Calculated properties

[r2SCAN+rVV10] K2NaBP2 (Immm): net magnetization = 0.0 μ_B/atom
[r2SCAN] Rh6 Sb3 Si1 Sr1 (P-6m2): E_f = -0.7 eV/atom
[r2SCAN] La2 Li1 O6 V1 (P2_1/c): density ρ = 6.13 g/cm³, E_compound − E_competing phases = 53 meV per atom, cohesive energy per atom = 6.31 eV/atom
[r2SCAN] Al2 B6 Sc1 (P6/mmm): spectral width of the hyperbolic region = 0.28 eV, C* = 9, L* value = 74, CIE a* = -1, CIELAB b* = 9, minimum plasma energy over polarizations = 4.08 eV
[r2SCAN] F2 O3 Sc1 Ta1 (Pba2): volume per atom = 13 Å3/atom
[r2SCAN, at 0 K, by one route] Al1 Li1 O6 Si2 (P2_1): spontaneous polarization Ps = 6.9 μC cm⁻²
[r2SCAN] Bi1 H1 Mg1 Sr1 (P-3m1): density ρ = 5.23 g/cm³, E_compound − E_competing phases = 54 meV per atom, cohesive energy per atom = 2.71 eV/atom
[r2SCAN+rVV10, averaged at 300 K] I3 Na1 Sn1 (Imm2): mean hole effective mass mh* = 0.45 m_0